Calculated properties

N12 run on GaAl4N5 [Imm2] (remark: doubtful) finished: mean electron mass = 0.38 m_e
PET-MAD-S 1.6 (machine-learned potential) run on ZrAgGe2 [P4/nmm] finished: energy of formation = -0.40 eV/atom
DFT-r2SCAN run on PbPd6Bi [P4/mmm], on the lattice of TiPd6Bi finished: calculated band gap = 0.00 eV
DFT-PBEsol run on Ag2UO4 [Cmmm] finished: lowest optical phonon at the zone centre (negative if imaginary) = -29.34 cm⁻¹
rVV10 run on C10H9N3 [P-1], pressure: 1 GPa (remark: doubtful) finished: mean electron mass = 6.15 m_e
TM run on MgO2 [Pa-3] finished: energy of formation = -1.87 eV/atom; vs expt.: formation enthalpy -148.9 kcal/mol (298 K)
DFT-PBEsol run on Nb3Cr [C2/m] finished: density of states within about 0.2 eV of the Fermi level = 1.053 states/eV per atom, mean Fermi velocity = 4.231 10⁵ m/s, shear modulus (Hill average) = 32.31 GPa, Young's modulus (Hill average) = 91.87 GPa, Poisson's ratio (Hill average) = 0.422, longitudinal speed of sound in a polycrystal = 5.268 km/s
DFT-r2SCAN run on In4BNP4 [R3m] finished: energy of formation = -0.02 eV/atom